Computed values

* V5Ga3 (Fmmm), neutral Ga vacancy (10-fold site), 32-atom cell: r2SCAN+SOC density of states within about 0.4 eV of the Fermi level 0.683 states/eV per atom
* Mn3Ga2Al2, (100)-oriented slab, roughly 8 angstroms thick, using the ordered phase's crystallographic axes, outermost aluminum atoms replaced by thallium: DFT (r2SCAN) work function 4.21 eV
* orthorhombic Pb3O4 (lead tetroxide) (Pbam), bismuth incorporated on the lead sublattice (BiPb) (site 1 of 2), sublattice concentration 1/12: TPSS (remark: doubtful: it includes the strain energy of another functional's geometry) substitution energy 0.02 eV
* monoclinic PtAg3 (C2/m): DFT (r2SCAN) calculated band gap 0.00 eV
* SrMg3Cu (P21/m): MACE-MPA-0 (machine-learned potential) volume 25.3 Å³ per atom
* monoclinic HfTiSnS6 (Cm), isolated sheet, 2L: rVV10 (remark: doubtful) ionization energy 6.60 eV
* tetragonal LiAg3Cl4 (I-42m): hybrid DFT (HSE06) electron effective mass 0.40 electron masses
* NbMoSe4 (R3m): DFT (r2SCAN) density of states within about 0.4 eV of the Fermi level 0.391 states/eV per atom